amorphous indium-gallium oxide (1:1 In:Ga), O atom (neighbours Ga at 1.92 Å (which has 5 O), Ga at 1.99 Å (6 O), Ga at 2.11 Å (5 O), In at 2.30 Å (4 O); 3.49 Å from the defect) at an O vacancy holding one H (charge 0; as H on metal; the missing O was bonded to 1 In and 2 Ga; nearest metals Ga at 2.0 Å, Ga at 2.3 Å, In at 2.4 Å, In at 2.7 Å and In at 3.5 Å)
functional: LAK on r2SCAN geometries
remark: not checked against measurements; a learned potential made the glass; this form is never the stable one in HSE06
isotropic ¹⁷O hyperfine constant a_iso: -47.1 MHz
principal value of A(¹⁷O) with the smallest magnitude: -35.1 MHz
¹⁷O hyperfine coupling A_yy (intermediate-magnitude principal value): -35.1 MHz
largest-magnitude principal value of the ¹⁷O hyperfine tensor: -71.1 MHz

wurtzite ZnO, Li_Zn-Al_Zn associate, charge 0, Cs symmetry, local vibrational mode: the 3rd highest of 10, mainly a stretch of O-Al
functional: HSE06 at r2SCAN's lattice
remark: its lab check passed, but had no case like this
harmonic wavenumber: 671 cm⁻¹

the reaction Rh(CH2CHCH2)(CO)2* + O* → Rh(CO)2* + CH2CH(CH2)O* on Rh(100)
functional: rev-vdW-DF2
remark: this method puts whole depositions too far uphill
ΔE_rxn (species adsorbed separately): 0.25 eV

GaAs [F4̄3m, #216], As on Ga's site at the perfect screw dislocation, Burgers vector 1/2⟨110⟩, line along ⟨110⟩, core structure: glide set, reconstructed with a double period, one defect per 16.0 Å of line
functional: HSE06 on r2SCAN geometries
remark: not checked against measurements
ε(+1/0) − E_VBM in the bulk: 0.86 eV

lanthanum and vanadium co-doped tetragonal-phase HfO₂ (P42/nmc), at 3.12% and 3.12% of cation sites, respectively, fully relaxed Hf₃₀LaVO₆₄ supercell, one special quasi-random structure
functional: LDA
remark: the same calculation in r2SCAN+rVV10 missed its lab check; the tetragonal cell is distorted, and is tetragonal only on average
ΔE vs. Pca2_1: 22.7 meV per formula unit

Te on S's site beside a vacancy of S across the layer in free-standing monolayer 2H-MoS₂
functional: HSE06
remark: not checked against measurements
E_b (neutral defects, energy cost of separating the pair): -0.18 eV

a-Si₂N₂O with coverages of 1.7 nm⁻² for NH₂, 3.4 nm⁻² for OH and 3.4 nm⁻² for NH, etch step (*N)(*O)2Si(NH2) + HCl(g) → (*N)(*O)2SiCl + NH3(g) (HCl replacing NH2), Si site, starting coordination 2 O (1.63, 1.64 Å) + 2 N (1.71, 1.72 Å), rupture of the 1.71 Å bond, lateral cell area 1.18 nm²
functional: rev-vdW-DF2//r2SCAN+rVV10
remark: not checked against measurements; its edge-sharing tetrahedra may be unusually reactive; one patch of a glass that a learned potential made; one site of one small amorphous model; the surface is metastable, as it has a lower form
overall reaction energy (isolated reactants to isolated products): -0.40 eV
ΔE_rxn from isolated reactants to adsorbed products (before desorption): -0.93 eV
energy required to desorb the volatile reaction product: 0.53 eV

amorphous In-Zn oxide (In:Zn = 1:5), O atom (bonded to 2 In and 2 Zn at 1.96 to 2.23 Å), defect-free, quenched sample 5
functional: LAK on r2SCAN geometries
remark: such values missed their lab check; a learned potential made the glass
¹⁷O NMR quadrupolar coupling parameter C_Q: 3.93 MHz